Crystal, Space group, Case, Functional, Calculated energy gap [eV], experiment
monoclinic NiBi₂Ag₂Li₂O₈, P2/m, -, r2SCAN+U, 0.33, -
hexagonal HfI₃, P6₃/mcm, -, r2SCAN+rVV10, 0.00, -
orthorhombic TiScLiO₄, Pmc2₁, -, r²SCAN, 3.14, -
tetragonal AgRb₂AsSe₄, I4̄2m, -, HSE, 1.68, -
hexagonal Cs₂SiF₆, P6₃mc, -, DD-r2SCANH with spin-orbit coupling, 13.14, -
orthorhombic ZrNa₂F₆, Fddd, -, HSE, 9.07, -
orthorhombic Pb₂Ba₃O₇, Cmcm, -, r²SCAN, 0.96, -
monoclinic ScPS₄, C2/m, -, HSE, 2.41, -
monoclinic WY₂O₆, P2/c, -, an optimally tuned hybrid with spin-orbit coupling, 5.53, -
Ga-jadeite (GaNaSi₂O₆), -, -, HSE, 6.45, -
tetragonal TiSi, P4/mmm, -, r²SCAN, 0.00, "TiSi (Pnma): band gap 0 eV (metallic, no gap)"
B2O3, I213, no spin, GGA-PBE, 6.03, B2O3 (phase not stated): band gap 9.0 eV
Th2Pt2Sn, P4/mbm, -, r²SCAN, 0.00, -
rhombohedral Mg₄TlAsSe₄, R3m, -, HSE, 0.82, -
monoclinic Mo₃Li₂F₁₂, P2₁/c, -, r2SCAN+U, 1.47, -
hexagonal ScCaCs₂I₆, P6̄m2, -, HSE, 1.26, -